Calculated properties

a Ga vacancy near the interface of SiO2 on the polar faces of Al0.25Ga0.75N, 5.8 Å into the Al0.25Ga0.75N from interface 1, the metal face, (0001), of Al0.25Ga0.75N against SiO2, at a site bonded to 4 N by HSE (remark: one site in one model; this method missed its lab check) → trap energy E$_{T}$ − E$_{V}$ for the 0/-1 transition, with respect to the Al$_{0.25}$Ga$_{0.75}$N valence band 1.51 eV, (0/-1) charge transition level below the CBM of Al$_{0.25}$Ga$_{0.75}$N 2.21 eV, (0/-1) charge transition level above the a-SiO$_{2}$ VBM 2.40 eV, trap depth below the conduction band of amorphous SiO$_{2}$, 0/-1 transition 5.07 eV